Calculations on Zr2RhHg in P4/mmm with DFT (r2SCAN) (remark: doubtful: it relaxed to a cell whose proportions differ from the given one's by over 8%) yield a lowest zone-centre optic mode frequency (negative when imaginary) of 67.18 1/cm.
With hybrid DFT (HSE06), we obtain for tetragonal Ti4IrZn in P4/mmm, No. 123 a density of states within about 0.2 eV of the Fermi energy of 0.389 states/eV per atom, a Hill shear modulus of 95.28 GPa, a Young's modulus (Voigt–Reuss–Hill average) of 237.3 GPa, an elastic constant C11 of 311.1 GPa, an elastic constant C12 of 72.37 GPa and an elastic constant C13 of 121.4 GPa.
Calculations on orthorhombic BaYZn4 in Immm, No. 71 with DFT (r2SCAN) (remark: without LO-TO splitting) yield a highest-frequency Γ mode without LO–TO splitting of 165 1/cm.
With AM05, we obtain for monoclinic CsRbBi2S4 in C2, No. 5 a volume per atom of 35.5 Å3/atom.
Calculations on Na4AuHCl2 in P2/m with MACE-MPA-0 (machine-learned potential) yield a lowest zone-centre optic mode frequency (negative when imaginary) of -27.84 1/cm.
Calculations on tetragonal Mn2CoIn in P4mm, No. 99 with DFT (LDA) yield a calculated bandgap of 0.00 eV.
With DFT (r2SCAN), we obtain for ScGe2SbSeS4 in Cm (remark: doubtful: the cell and its end members may not have kept one structure) a formation energy referenced to the Cm phases of ScGe2SbSe5 and ScGe2SbS5 of 5.087 meV/atom.
With RS-DDH, we obtain for tetragonal RbCs2OCl in P4/mbm, No. 127 a lowest photon energy hν with α ≥ 10 μm⁻¹ of 5.180 eV, a R(589 nm) of 6.109 %, a refractive index n (λ = 589 nm) of 1.657, a k at 589 nm of 0.000, a refractive index n (λ = 193 nm) of 1.749 and a k at 193 nm of 0.260.
Calculations on CsAuTeSe2 in C2/c with DFT (r2SCAN) yield an average bond length from Cs to its 9 closest atoms of 3.836 Å.
With optPBE-vdW, we obtain for tetragonal BaPt2Al2 in I4/mmm, No. 139 an E_f of -1.00 eV per atom.
Calculations on CdNbPt2 in P4/mmm with DFT-PBEsol yield a lowest zone-centre optic mode frequency (negative when imaginary) of 86.89 1/cm.
Calculations on ZrTiPt2Si2 in P-4m2 (-3% biaxial strain in the (001) plane) with PET-OMAD-S (machine-learned potential) yield a volume per atom of 17.2 Å3/atom.
With evGW0@r2SCAN, we obtain for orthorhombic Ge in Cmcm, No. 63 a calculated minimum direct band gap of 0.801 eV.
Calculations on rhombohedral NaSr2InBr6 in R3, No. 146 with MACE-MPA-0 (machine-learned potential) yield an elastic constant C44 of 7.77 GPa, a Poisson's ratio (Voigt–Reuss–Hill average) of 0.360, a speed of sound (longitudinal, polycrystalline) of 2.718 km/s, an aggregate shear-wave velocity V_S of 1.272 km/s and an elastic Debye temperature θ_D of 126.9 K.
With rVV10+U, we obtain for rhombohedral LiRuF6 in R-3, No. 148 a magnetization M of 0.38 Bohr magnetons per atom.
With optB88-vdW, we obtain for rhombohedral Sc2Co3Ga in R-3m, No. 166 a density of states within about 0.2 eV of the Fermi energy of 1.172 states/eV per atom.